Simulation summary

HfTi2VN4 [P2/m, monoclinic], keeping the HfTi2NbN4 lattice
functional: LDA
density of states within about 0.2 eV of the Fermi energy: 0.540 states/eV per atom
spin polarisation of the electronic states near the Fermi level: -0.18 %
max. atomic spin moment m_s: 0.481 μB

WVS2Se2 [P-6m2, hexagonal]
functional: LDA
density of states within about 0.2 eV of the Fermi energy: 0.563 states/eV per atom
max. atomic spin moment m_s: 0.001 μB

Hf2CoNi3Si4 [C222], -1% uniaxial strain along [100]
functional: PBEsol
density of states within about 0.2 eV of the Fermi energy: 0.562 states/eV per atom
spin polarisation of the electronic states near the Fermi level: 6.96 %
max. atomic spin moment m_s: 0.435 μB
strain energy per atom: 0.970 meV atom⁻¹
stress along the uniaxial loading direction (positive for tension): -2.283 GPa

ordered Ga0.5Al0.5 [R-3m, rhombohedral], shear strain of +4.5% between the [1-100] and [0001] directions
functional: r2SCAN
density of states within about 0.2 eV of the Fermi energy: 0.377 states/eV per atom
mean Fermi speed: 15.01 10⁵ m/s
strain energy per atom: -0.408 meV atom⁻¹
shear stress: 0.244 GPa

Pb2HfNbO6 [P4/mmm, tetragonal], shear strain of +4.5% between the [110] and [001] directions
functional: PBE
density of states within about 0.2 eV of the Fermi energy: 0.330 states/eV per atom
strain energy per atom: 0.815 meV atom⁻¹
shear stress: 1.300 GPa

Ge2GaSbTe5 [R3m, rhombohedral]
functional: LDA
remark: doubtful
density of states within about 0.2 eV of the Fermi energy: 0.363 states/eV per atom

FeCoPtNi [Pmmm, orthorhombic], uniaxial [010] strain of -0.75%
functional: PBEsol
density of states within about 0.2 eV of the Fermi energy: 0.730 states/eV per atom
spin polarisation of the electronic states near the Fermi level: -41.25 %
max. atomic spin moment m_s: 2.829 μB
strain energy per atom: 0.418 meV atom⁻¹
stress along the uniaxial loading direction (positive for tension): -1.322 GPa

CrTiCN [R3m, rhombohedral]
functional: WC
remark: not the ground state
density of states within about 0.2 eV of the Fermi energy: 0.741 states/eV per atom
mean Fermi speed: 2.392 10⁵ m/s
spin polarisation of the electronic states near the Fermi level: 42.47 %
max. atomic spin moment m_s: 1.536 μB

CuSe, two-dimensional (2D) nanosheet
functional: r2SCAN
density of states within about 0.2 eV of the Fermi energy: 0.651 states/eV per atom

Ti2HfMoSi4 [Pmm2, orthorhombic], P = 4 GPa
functional: PBEsol
remark: doubtful
density of states within about 0.2 eV of the Fermi energy: 0.609 states/eV per atom

rutile WO2 [P42/mnm]
functional: PBE
remark: doubtful
density of states within about 0.2 eV of the Fermi energy: 0.249 states/eV per atom

AlBAsSb [Pmm2, orthorhombic]
functional: PBEsol
density of states within about 0.2 eV of the Fermi energy: 0.075 states/eV per atom

CoCu2Ti [P4mm]
functional: WC
remark: doubtful
density of states within about 0.2 eV of the Fermi energy: 0.557 states/eV per atom

ordered Ta0.2Nb0.8N [Amm2, orthorhombic]
functional: PBEsol
density of states within about 0.2 eV of the Fermi energy: 0.110 states/eV per atom

HfWSe2Te2, two-dimensional (2D) nanosheet
functional: r2SCAN
density of states within about 0.2 eV of the Fermi energy: 0.567 states/eV per atom

Ti [Im-3m], at 3 GPa
functional: PBEsol
density of states within about 0.2 eV of the Fermi energy: 2.087 states/eV per atom
mean Fermi speed: 3.185 10⁵ m/s

CoBC [P-6m2, hexagonal], P = 1.5 GPa
functional: PBE
density of states within about 0.2 eV of the Fermi energy: 1.004 states/eV per atom
mean Fermi speed: 1.941 10⁵ m/s
spin polarisation of the electronic states near the Fermi level: -86.56 %
max. atomic spin moment m_s: 1.570 μB

Sr2RuSnO6 [C2/m, monoclinic], shear strain of +1.5% between the [010] and [001] directions
functional: LDA
density of states within about 0.2 eV of the Fermi energy: 0.486 states/eV per atom
spin polarisation of the electronic states near the Fermi level: -95.21 %
max. atomic spin moment m_s: 1.307 μB

CuMg [Pm-3m, cubic]
functional: AM05
density of states within about 0.2 eV of the Fermi energy: 0.291 states/eV per atom
mean Fermi speed: 11.54 10⁵ m/s

Mo3Ir3Ge2Si [P-6], on the lattice of Mo3Co3Ge2Si
functional: LAK
density of states within about 0.2 eV of the Fermi energy: 0.716 states/eV per atom

L12 Au3Ni
functional: PBE
remark: doubtful
density of states within about 0.2 eV of the Fermi energy: 0.655 states/eV per atom

YCoGa5 [P4/mmm, tetragonal], (001)-plane biaxial strain: +4.5%
functional: r2SCAN
density of states within about 0.2 eV of the Fermi energy: 0.316 states/eV per atom

rock-salt NiO
functional: r2SCAN
remark: doubtful
density of states within about 0.2 eV of the Fermi energy: 0.880 states/eV per atom
mean Fermi speed: 4.248 10⁵ m/s

B2 NiAl, keeping the IrAl lattice
functional: TPSS
density of states within about 0.2 eV of the Fermi energy: 0.455 states/eV per atom
mean Fermi speed: 7.059 10⁵ m/s
max. atomic spin moment m_s: 0.000 μB

MgRh2Sn [Fm-3m, cubic]
functional: PBE
density of states within about 0.2 eV of the Fermi energy: 0.460 states/eV per atom
mean Fermi speed: 4.034 10⁵ m/s

Pd2GeBi [Cm, monoclinic], uniaxial [100] strain of -0.5%
functional: PBE
density of states within about 0.2 eV of the Fermi energy: 0.353 states/eV per atom
strain energy per atom: 0.105 meV atom⁻¹
stress along the uniaxial loading direction (positive for tension): -0.288 GPa

CrTaC2 [P4/mmm]
functional: LDA
density of states within about 0.2 eV of the Fermi energy: 0.783 states/eV per atom
mean Fermi speed: 2.855 10⁵ m/s
spin polarisation of the electronic states near the Fermi level: 43.62 %
max. atomic spin moment m_s: 1.234 μB

TiCo2Mn [Fm-3m, cubic]
functional: LDA
remark: doubtful
density of states within about 0.2 eV of the Fermi energy: 0.581 states/eV per atom
spin polarisation of the electronic states near the Fermi level: 6.48 %

ZrSb2 [Fddd, orthorhombic], (100)-plane biaxial strain: -2.25%
functional: r2SCAN
density of states within about 0.2 eV of the Fermi energy: 0.576 states/eV per atom

PbCdSSe [Pmm2, orthorhombic]
functional: PBE
remark: doubtful
density of states within about 0.2 eV of the Fermi energy: 0.048 states/eV per atom

Y2AgO4 [I4/mmm], at 16 GPa
functional: r2SCAN
remark: doubtful
density of states within about 0.2 eV of the Fermi energy: 0.068 states/eV per atom

CrPtS4 [P2/m, monoclinic], (100)-plane biaxial strain: +1%
functional: vdW-DF-cx
density of states within about 0.2 eV of the Fermi energy: 0.441 states/eV per atom
spin polarisation of the electronic states near the Fermi level: 37.59 %
max. atomic spin moment m_s: 2.732 μB